DFT results

tetragonal NbO4Ti (space group No. 115); SevenNet-0 (machine-learned potential) (remark: without LO-TO splitting); highest zone-center phonon 553 cm-1